DD-RSH-CAM predicts that Ag on Cd's site in CdSO4·H2O (space group P21/c) has a (+/0) charge transition level above the VBM of 1.28 eV, a (+/0) charge transition level below the CBM of 7.04 eV, a (0/-) charge transition level above the VBM of 3.59 eV and a (0/-) charge transition level below the CBM of 4.73 eV.